Computed values

At the PET-OMat-S (machine-learned potential) level, the (110) surface of NbMo (I41/amd) (6.7 Å film) shows a surface energy per unit area of 2.47 J m⁻².
At the PBE level, TiW₃ (Fm3̄m, #225) shows a DOS within ~0.4 eV of EF of 0.745 states/eV per atom.
At the PBE level, the (101̄0) surface of NiAu (R3̄m, #166) (6.5 Å film) shows a DOS within ~0.2 eV of EF of 1.500 states/eV per atom, a spin polarization near the Fermi level of -72.23 % and a highest spin magnetic moment among all atomic sites of 0.714 μ_B.
At the TPSS level, As substituting for Ge (next to 1 Ge and 3 Si) in GeSi3 (P3m1) (1 in 9) (remark: doubtful) shows a net μ_spin per cell of 0.436 μ_B and a highest spin magnetic moment among all atomic sites of 0.025 μ_B.
According to optB86b-vdW, ordered Bi₂S₁.₅Te₁.₅ (Cm, #8) has an effective mass of electrons of 0.29 m₀.
At the HSE06@PBE level, a sheet of BiSbI6 (P312) (3 layers) shows an ionization energy of 6.45 eV.
At the PBEsol level, the (10-10) surface of wurtzite InAs (P63mc) (14.9 Å film) shows a surface energy per unit area of 0.47 J m⁻². Experiment gives InAs (F-43m) a surface energy of 0.43 J/m² (single crystal, (110) face, indentation).
At the PET-OMAD-S (machine-learned potential) level, a Bᵢ⁰ center in WAl₁₂ (Im3̄, #204) (26-atom cell, Al-rich) shows an E_f of 0.84 eV.
At the HSE06@PBE level, the (010) surface of In2GaAlN4 (Cm) (5.0 Å film) shows an electron affinity of 4.46 eV.
According to PBE, a Cdᵢ⁰ center in Pd₅CdAs (P4/mmm, #123) (28-atom cell, from the pure elements) has an E_f of 0.76 eV.
According to AM05, the (001) surface of Al₄GeO₈ (C2/m, #12) (7.6 Å film) (remark: doubtful: it includes the strain energy of another functional's geometry) has a surface energy per unit area of 1.70 J m⁻².
At the PBEsol level, N substituting for Ge in GeSi7 (R3m) (1 in 4) shows a length of lattice vector a of 3.820 Å, a c of 37.10 Å, a doped-site bond distance d_avg, averaged over the 4 nearest neighbours of 2.024 Å and an atomic volume change ΔΩ/Ω0 of -4.072 %.
According to HSE06@PBE, cubic CsPbBr3 (Pm-3m) has a calculated bandgap of 2.14 eV.
According to PBEsol, N substituting for C (site 6 of 8) in TiSiC2 (P3m1) (1 in 24) has a calculated widest DOS gap near the Fermi level EF of 0.862 eV and a calculated HOMO-LUMO gap of 0.000 eV.
According to PBEsol, a Cᵢ⁰ center in YB₆ (Pm3̄m, #221) (28-atom cell) has a DOS within ~0.4 eV of EF of 0.101 states/eV per atom.
At the r2SCAN+D3(BJ) level, a sheet of Pt2SSe3 (P2/m) (2 layers) shows an ionization energy of 5.35 eV.
According to PBEsol, the (112̄0) surface of InAlO₃ (R3c, #161) (5.2 Å film) has an avg. NN distance rNN of 1.912 Å, a film thickness (nucleus to nucleus) of 4.343 Å and a separation of the closest pair of atoms of 1.833 Å.
At the r2SCAN+D3(BJ) level, a free-standing 2D crystal of rhombohedral Bi₂Se₃ (R3̄m, #166) (1 layer) shows an electron affinity of 4.96 eV.
According to PBE+D3(BJ), P substituting for S (site 3 of 3) in WMoS3Te (P3m1) (1 in 12) has a length of lattice vector a of 3.244 Å, a c of 12.31 Å, a doped-site bond distance d_avg, averaged over the 3 nearest neighbours of 2.444 Å and an atomic volume change ΔΩ/Ω0 of -0.863 %.
According to HSE06@PBE, a V_Te⁰ center (site 2 of 6) in ordered Cd₀.₅Zn₀.₅Te (P3m1, #156) (36-atom cell) has a calculated widest DOS gap near the Fermi level EF of 1.750 eV and a calculated HOMO-LUMO gap of 1.750 eV.
According to HSE06@PBE, the (112̄0) surface of InGaAl₂P₄ (P3m1, #156) (7.8 Å film) has a calculated bandgap of 2.55 eV.
At the LDA level, a Cl_Se center in HfTeSe (P3m1, #156) (1 in 9) (remark: doubtful: it includes the strain energy of another functional's geometry) shows a substitutional energy of -0.78 eV.
At the PBE level, the (110) surface of AuCdSb (F4̄3m, #216) (4.7 Å film) shows a DOS within ~0.2 eV of EF of 0.272 states/eV per atom.
At the PBEsol level, V substituting for W in a sheet of WS2 (under +0.5% of biaxial strain in its plane, 14.3% V) shows a WF of 5.74 eV.